Calculated properties

Formula; Space group; Case; Method; Bulk modulus [GPa]; measured
SnTe; Fm-3m; on the lattice of GeTe; DFT-PBEsol; 100; unstrained SnTe (cubic, Fm-3m): bulk modulus = 45.7 GPa (single crystal, 80 K, from single-crystal elastic constants)
B2 AgMg; Pm-3m, no. 221; -; DFT-r2SCAN; 72; bulk modulus = 67.6 GPa (beta', single crystal, 150 K, from single-crystal elastic constants)
rock-salt VC; Fm-3m; -; DFT-PBE; 306; -
face-centered cubic copper; -; -; DFT-r2SCAN; 164; bulk modulus = 140 GPa (fcc)
hexagonal-diamond germanium; -; -; DFT-PBEsol; 67; Ge (Fd-3m): bulk modulus = 77 GPa (298 K)
barium aluminum tantalate (Ba2AlTaO6); Fm-3m, no. 225; input structure in space group C2/m; r2SCAN+D3(BJ); 182; -
B4C4CaHf; P4/m, no. 83; -; MACE-MPA-0 (machine-learned potential); 212; -
Al2As3Ga; Cm, no. 8; Cm-type order, 39% pairs of dissimilar atoms; GFN1-xTB (tight binding); 63; -
LaPt2Zn; P4/mmm, no. 123; -; PW91; 112; -
TaWCrC; P-3m1; -; PET-OMat-S (machine-learned potential); 195; -
AlNaTe2; P3m1, no. 156; -; SevenNet-0 (machine-learned potential); 18; -
In6ScBN8; P-42m; -; MACE-MPA-0 (machine-learned potential); 120; -